NaNbS2 (P63/mmc) / HSE06@PBE / computed band gap 1.0 eV